Within DFT (PBEsol), GaInPSb (space group R3m) (lattice parameters set to InGaAsSb values) is found to have a calculated band gap of 0.00 eV.

ordered Ga$_{0.5}$Al$_{0.5}$N (space group P4/nmm) (external pressure of 2 GPa) was studied in r2SCAN meta-GGA, where its volume equals 8.8 Å³ per atom.

CaGeK$_2$O$_4$ (space group I-4) was studied in HSE06 hybrid DFT, where its calculated smallest direct gap equals 5.124 eV.

Within r²SCAN+rVV10, NaLiScMnSe4 (space group P2/m) is found to have a net magnetic moment of 0.50 μB per atom.

Ge$_4$NiPd$_2$ (space group R-3m) was studied in MACE-MPA-0 (machine-learned potential), where its bulk modulus equals 105 GPa.

B$_6$MgY$_2$ (space group P6/mmm) was studied in DFT-LDA, where its density of states within about 0.2 eV of the Fermi level equals 0.394 states/eV per atom.

AgAu$_2$NaSe$_2$ (space group C2/m) was studied in PET-OMat-S (machine-learned potential), where its bulk modulus equals 13 GPa.

Within HISS, FePb (space group P6/mmm) is found to have a net magnetic moment of 1.50 μB per atom.

Within HSE06 hybrid DFT, IrRu$_2$W (space group Cmcm) is found to have a volume of 13.9 Å³ per atom.

Within r2SCAN meta-GGA, Ge$_5$Pb (space group P-4m2) is found to have a density of 6.147 g/cm³, a mean distance to the nearest neighbour of 2.539 Å, a lattice constant a of 4.153 Å, a lattice constant c of 17.86 Å and a mean distance from the Pb site to its 4 nearest neighbours of 2.682 Å.

MoPt$_4$ (space group I4/m) was studied in HSE06 hybrid DFT, where its density of states within about 0.2 eV of the Fermi level equals 0.649 states/eV per atom, its shear modulus (Hill average) equals 116.6 GPa, its Young's modulus (Hill average) equals 309.1 GPa, its elastic constant C11 equals 432.8 GPa, its elastic constant C12 equals 211.6 GPa and its elastic constant C13 equals 235.7 GPa.

Within r2SCAN meta-GGA, AuIrSc$_4$ (space group P4/mmm) (remark: doubtful: a missing or small moment may come from starting with too little spin, or none) is found to have a net magnetic moment of 0.00 μB per atom.